Computed values

crystal, space group, method, result
SrIrF6, Fm-3m, DFT (r2SCAN), gap slope with pressure -15.4 meV/GPa; theoretical gap slope with log volume 0.80 eV; theoretical least direct gap slope with log volume 0.80 eV; log moment slope with log volume 0.03; hydrostatic bulk modulus 52.3 GPa
trigonal Rb2KBi2Cl9, No. 150, r²SCAN+rVV10, gap slope with pressure -103 meV/GPa; theoretical gap slope with log volume 1.36 eV; theoretical least direct gap slope with log volume 1.73 eV; hydrostatic bulk modulus 13.1 GPa